Compound; Space group; System; Functional; Remark; Result
monoclinic TiCl4; #13; in the HfCl4 lattice; PBE; doubtful; directionally averaged hole effective mass (harmonic mean) 3.148 mₑ
Ru5NiGe3Si3; Imm2; +2.4% uniaxial strain along [010], other dimensions held; r²SCAN; -; "average nearest-neighbour interatomic distance 2.548 Å; shortest Si nearest-neighbour distance 2.547 Å; first-shell Si bond distance (max.) 3.025 Å"
GeSe; -; ultrathin sheet, ε = +2.25% along the shortest lattice translation, zero transverse strain; PBEsol; -; valence band maximum below the vacuum level 4.54 eV
hexagonal Ti2P4S; #187; -; PBEsol; -; V/N 21.1 Å^3/atom
bridgmanite (MgSiO3); -; at a pressure of 2.5 GPa; PBE; doubtful: it includes the strain energy of another functional's geometry; enthalpy with the Cm phase taken as zero -168.2 meV/atom
cubic NbMo; #221; -; AM05; doubtful: it includes the strain energy of another functional's geometry; relative energy vs. the P2/m polymorph -58.63 meV/atom
rhombohedral YAlO3; #167; +1% [0001] uniaxial strain; PBEsol; -; mean lateral strain ε_lat -0.171 %
monoclinic SnSi7Ge8; #8; biaxially strained by +1.2% in the (100) plane; PBE; -; "a-axis lattice constant 13.24 Å; b lattice parameter 4.057 Å; lattice constant c 14.07 Å; density 4.000 g/cm3; average nearest-neighbour interatomic distance 2.441 Å; shortest Ge nearest-neighbour distance 2.401 Å"
perovskite CsCdF3; -; biaxially strained by +2% in the (001) plane; PBEsol; -; "strain energy 4.329 meV/atom; mean biaxial stress (tension positive) 2.210 GPa"
monoclinic Ti2IrPtSi4; #6; -0.5% [010] uniaxial strain; r2SCAN+rVV10; -; density of states N(E) averaged over approximately E_F ± 0.2 eV 0.410 states/eV per atom
delta-NbN; -; -; r²SCAN; -; ⟨v_F⟩ 9.082 10⁵ m/s
gray As; R-3m; +1.2% uniaxial strain along [1-100]; SevenNet-l3i5+D3(BJ) (machine-learned potential); -; "strain energy 0.692 meV/atom; uniaxial stress (+ tensile, − compressive) 0.877 GPa"
NaCdNi2F7; Imma; -; r²SCAN; -; magnetic moment 0.00 μB per atom
GeBi2Te4; -; ultrathin sheet, isotropic in-plane strain of +3%; r²SCAN; -; theoretical bandgap energy 0.97 eV
Cd3SiO5; P4/nmm; +1% biaxial strain in the (001) plane; MACE-MPA-0+D3(BJ) (machine-learned potential); -; V/N 13.3 Å^3/atom
tetragonal Ba2BiTaO6; #87; -; r²SCAN; -; V/N 15.8 Å^3/atom